{"compound": "an isolated pair of neutral Ca and Y atoms", "system": "lowest electronic state found, spin-unrestricted", "method": "scalar-relativistic MP2", "remark": "unlike r2SCAN's", "net unpaired electron count at an internuclear distance of 0.7 Å": 1, "net unpaired electron count at an internuclear distance of 0.8 Å": 1, "net unpaired electron count at an internuclear distance of 2 Å": 1, "net unpaired electron count at an internuclear distance of 2.6 Å": 3, "net unpaired electron count at an internuclear distance of 2.8 Å": 3}